First-principles data

## Pd2AuSn (space group Pmmm)
GGA-PBEsol results
cell volume per atom: 16 Å^3/atom